Simulation summary

formula, symmetry, system, functional, calculated band gap [eV]
Mo₂S₂SeTe, #156, under biaxial strain of -1% in the (0001) plane, GW (G₀W₀@PBE), 0.8
Ag3PS3, R3c, -, HSE06@PBE, 2.1